DFT results

At the PBEsol+U level, the silver copper gallium oxide AgCuGa₂O₄ (P-6m2) shows a static relative permittivity of 10.5.